Simulation summary

| crystal | symmetry | functional | result |
|---|---|---|---|
| Rh5In4Ga | P4/mmm, No. 123 | r²SCAN | imaginary dielectric function ε_2 (interband only) at 3 eV 11; imaginary dielectric function ε_2 (interband only) at 5 eV 6.9 |
| Mo2AlC MAX phase | - | r²SCAN | imaginary dielectric function ε_2 (interband only) at 0.5 eV 31; imaginary dielectric function ε_2 (interband only) at 0.75 eV 18; imaginary dielectric function ε_2 (interband only) at 1 eV 22; imaginary dielectric function ε_2 (interband only) at 1.25 eV 30; imaginary dielectric function ε_2 (interband only) at 1.5 eV 27; imaginary dielectric function ε_2 (interband only) at 2 eV 14 |
| Ti2GaSi | Amm2, No. 38 | r²SCAN | R(450 nm) 48 %; R(550 nm) 50 %; R(633 nm) 53 %; R(650 nm) 52 % |
| ZnIn2Te3S | P1 | r²SCAN+rVV10 | single-crystal elastic constant C24 5.2 GPa; single-crystal elastic constant C25 0.3 GPa; single-crystal elastic constant C26 -5.1 GPa; single-crystal elastic constant C34 5.1 GPa; single-crystal elastic constant C35 4.9 GPa; single-crystal elastic constant C36 -1.6 GPa |
| NiPt3Ge | Pnma | r²SCAN | occupation n_3d per Ni atom 8.8; band center ε_3d − E_F of occupied Ni states -2.03 eV; occupation n_5d per Pt atom 9.0; band center ε_5d − E_F of occupied Pt states -3.73 eV; occupation n_4s per Ge atom 1.5; band center ε_4s − E_F of occupied Ge states -9.90 eV |
| Rb3LaPu2Te6 | C2/m, No. 12 | r²SCAN+rVV10 | net magnetic moment μ 0.00 μ_B/atom |
| HgRhPuO6 | P-31c, No. 163 | r²SCAN | average Hg Bader charge 1.27 e; average Rh Bader charge 1.48 e; average Pu Bader charge 2.67 e; average O Bader charge -0.90 e |
| chromium carbodiimide | R-3c, No. 167 | r²SCAN | spontaneous magnetization 0.57 T |
| Ti5P3O | P63/mcm | r²SCAN | spectral width of the hyperbolic regime 0.00 eV; mean imaginary dielectric constant ε₂ due to interband transitions at wavelengths of 800 to 2500 nm 48 |
| Y2Te4O11 | C2/c, No. 15 | r²SCAN shifted to the HSE06 gap | direct absorption onset at α = 1 μm⁻¹ 4.74 eV; calculated absorption onset energy minus bandgap 0.10 eV; direct absorption onset at α = 10 μm⁻¹ 4.86 eV; 589 nm absorption coefficient due to k-conserving transitions 0.00 per μm; ideal PCE at 0.5 μm absorber thickness (direct transitions only) 0.0 % |
| Li3Tl3VCl8 | R-3m | HSE | calculated E_g (direct) 1.74 eV; calculated energy gap including spin-orbit interaction 1.53 eV |
| NdHoGeCl2 | P3m1, No. 156 | r²SCAN+rVV10 | conduction-band effective mass 0.29 m₀ |
| MgPtTaO6 | P4_2nm, No. 102 | r²SCAN | density of states at the Fermi level 0.27 per eV per atom |
| SrMgRu2O8 | P-3m1, No. 164 | r²SCAN | calculated band gap 1.12 eV |
| HfZr2N | Immm, No. 71 | r²SCAN | DOS at the Fermi level (SOC included) 0.45 per eV per atom; E_coh with spin-orbit coupling 6.51 eV atom⁻¹ |
| Y5Si2As2 | Cmce, No. 64 | r²SCAN | volume 23.6 A^3/atom |
| Tl2BaPaF8 | I-4m2, No. 119 | r²SCAN | Pa–F nearest-neighbor distance 2.33 Å; Ba–F nearest-neighbor distance 2.69 Å; Tl–F nearest-neighbor distance 2.80 Å |
| NbNi2Te3 | P2_1/m, No. 11 | r²SCAN+rVV10 | B_0 38 GPa |
| BaAl2Sn2 | Pnma, No. 62 | r²SCAN | formation energy -0.38 eV atom⁻¹ |
| iron tetraboride | Immm, No. 71 | r²SCAN | mean imaginary dielectric constant ε₂ due to interband transitions at wavelengths of 800 to 2500 nm 5.4 |
| BaAuAlGe2 | I4mm, No. 107 | r²SCAN | L* (CIELAB colour) 79; CIELAB a* 2; CIELAB b* 8; CIELAB chroma 8 |
| Ni2Cu3Zn4 | C2/m | r²SCAN | single-crystal elastic constant C46 -10.8 GPa |
| Rb6At2Cl3 | C2/m, No. 12 | r²SCAN+rVV10 | volume 45.9 A^3/atom |
| LiTaOsSi | F-43m, No. 216 | r²SCAN + SOC | valence-band spin splitting Δ_v 0.00 meV; α (VB spin splitting) 0.14 eV Å; conduction-electron spin splitting 0.00 meV; spin-splitting parameter α of the conduction band 0.19 eV Å |